{"compound": "calcium antimonide Ca2Sb", "space_group": "I4/mmm", "method": "PET-OMAD-S (machine-learned potential)", "Voigt–Reuss–Hill shear modulus [GPa]": 26.69, "polycrystalline Young's modulus (Hill) [GPa]": 64.13, "stiffness matrix element C11 [GPa]": 64.59, "stiffness matrix element C12 [GPa]": 15.80, "stiffness matrix element C13 [GPa]": 17.53, "stiffness matrix element C33 [GPa]": 96.95}